Simulation summary

Q: What does DFT (r2SCAN) give for AgMnSnSe4 (space group Imma)?
A: The V/N is 24.3 A^3/atom.

Task: estimate the hybrid DFT (HSE06) result for monoclinic NiZr4S8 (space group C2/m, #12).
Answer: calculated bandgap 0.00 eV